Simulation summary

cubic RhPd7 in Fm-3m by r²SCAN → maximum on-site magnetic moment 1.27 μB, saturation magnetic polarisation Js 0.42 T, magnitude of the spin polarization at the Fermi level 62 %
triclinic Cu3ZnV4O14 in P1 by r²SCAN+U → maximum on-site magnetic moment 0.67 μB, saturation magnetic polarisation Js 0.04 T, energy advantage of parallel spin alignment over the best alternative arrangement -10 meV per magnetic atom
W15Mo16Mn in F-43m by r²SCAN (remark: the magnetic order is undecided) → maximum on-site magnetic moment 3.32 μB, saturation magnetic polarisation Js 0.07 T, magnitude of the spin polarization at the Fermi level 17 %
Ba7HoAl16O32 in P1 by r²SCAN0 (remark: 4f moments left out; the magnetic order is undecided) → maximum on-site magnetic moment 0.13 μB, saturation magnetic polarisation Js 0.01 T